Relaxed structures from a DFT study of one impact of a neutral 25 eV Ar atom on α-quartz SiO2(0001) with 9.7 geminal silanols per nm², after 6.3 exchanges per nm² of OH for Cl; incident along the normal, on a line that passes 1.52 Å from Cl 0.7 Å above the top and 1.33 Å from O 2.2 Å below the top

They can include metastable forms, forms that only their symmetry keeps from distorting, and reference structures, such as a clean host or a free molecule. Many lattices were held, and may come from another functional. Learned potentials proposed many of the starting structures, and made any amorphous part.

A slab (9 Cl, 19 H, 75 O and 35 Si atoms), relaxed in r2SCAN with the first 49 atoms held:
138
Lattice="6.4392 11.153 0 -12.8783 0 0 0 0 26.1" pbc="T T F"
O -7.98 0.035 2
H 0.004 0.703 2.009
O 0.299 1.628 2
H -4.596 2.296 2.009
O -4.301 3.221 2
H -9.195 3.89 2.009
O -8.9 4.815 2
H -0.916 5.483 2.009
O -0.621 6.408 2
H -5.515 7.076 2.009
O -5.221 8.001 2
H 2.764 8.669 2.009
O 3.058 9.595 2
H -1.836 10.263 2.009
H -6.244 0.006 2.192
H -10.844 1.599 2.192
H -2.565 3.192 2.192
H -7.164 4.786 2.192
H 1.115 6.379 2.192
H -3.485 7.972 2.192
H 4.794 9.565 2.192
O -5.337 0.274 2.441
O -9.937 1.867 2.441
O -1.658 3.46 2.441
O -6.257 5.053 2.441
O 2.022 6.647 2.441
O -2.578 8.24 2.441
O -7.177 9.833 2.441
Si -8.772 0.968 3.098
Si -0.493 2.562 3.098
Si -5.092 4.155 3.098
Si 3.187 5.748 3.098
Si -1.413 7.341 3.098
Si -6.012 8.935 3.098
Si 2.267 10.528 3.098
O -3.202 0.513 3.697
O -7.801 2.107 3.697
O 0.478 3.7 3.697
O -4.122 5.293 3.697
O -8.721 6.887 3.697
O -0.442 8.48 3.697
O -5.042 10.073 3.697
O -0.869 1.538 4.291
O -5.468 3.131 4.291
O -10.068 4.724 4.291
O -1.789 6.317 4.291
O -6.388 7.911 4.291
O 1.891 9.504 4.291
O -2.709 11.097 4.291
Si -2.122 0.718 4.895
Si -6.727 2.315 4.881
Si 1.514 3.974 4.917
Si -3.054 5.517 4.901
Si -7.62 7.057 4.887
Si 0.616 8.712 4.901
Si -3.99 10.319 4.903
O -6.269 0.885 5.458
O -10.869 2.562 5.528
O -2.549 4.104 5.504
O -7.048 5.668 5.506
O 1.118 7.315 5.527
O -3.511 8.904 5.512
O 4.826 10.454 5.497
O -11.131 0.02 6.097
O -2.788 1.56 6.111
O -7.393 3.123 6.109
O 0.793 4.83 6.109
O -3.719 6.363 6.117
O -8.304 7.882 6.099
O -0.112 9.531 6.102
Si -11.188 1.514 6.718
Si -2.85 3.062 6.708
Si -7.399 4.62 6.705
Si -3.8 7.863 6.718
Si 4.514 9.384 6.674
Si -0.131 11.036 6.682
Si 0.804 6.321 6.771
O -8.908 4.917 7.191
O 3.022 9.598 7.248
O -4.321 3.291 7.318
O -8.005 0.152 7.39
O 0.238 1.79 7.37
O -5.275 8.074 7.354
O -0.569 6.709 7.531
O -5.358 0.105 7.733
O -10.101 1.685 7.905
O -1.793 3.295 7.916
O 1.953 6.442 7.903
O -2.72 8.125 7.888
O -7.332 9.578 7.909
O -6.372 4.704 7.968
Si 3.282 5.7 8.421
Si 2.335 10.489 8.394
Si -8.821 0.96 8.547
Si -6.023 8.88 8.545
Si -0.476 2.627 8.567
Si -5.087 3.924 8.595
Si -1.437 7.516 8.654
O -3.052 0.411 8.998
O -8.581 6.806 9.004
O -7.875 2.088 9.212
O 0.496 3.766 9.166
O -5.088 10.05 9.157
O -0.629 8.761 9.323
O -4.147 4.997 9.37
O -5.436 2.693 9.611
O -9.965 4.635 9.584
O 1.829 9.541 9.614
O -9.282 0.007 9.774
O -0.873 1.627 9.786
O -1.922 6.437 9.757
O -6.39 7.897 9.785
O -6.419 0.145 10.192
Si -2.058 0.65 10.242
Si -6.627 1.758 10.198
Si 0.327 9.697 10.235
Si 1.533 4.237 10.313
Si -7.691 7.091 10.326
Si -3.954 10.134 10.309
Si -2.93 5.359 10.382
O -3.198 8.756 10.625
O -2.024 4.097 10.803
O 4.985 10.4 10.789
Cl -7.132 5.39 11.248
H 4.223 8.859 11.213
Cl 0.847 5.85 11.318
H -3.535 8.14 11.304
H -2.421 3.411 11.372
O 4.338 7.907 11.441
H 5.771 10.45 11.373
Cl -10.956 2.771 11.634
Cl -3.139 1.411 11.815
Cl -4.864 10.713 12.05
Cl -6.973 2.218 12.134
Cl -3.773 6.109 12.105
Cl 0.261 9.123 12.161
H -7.985 8.382 13.164
Cl -7.569 9.093 14.171
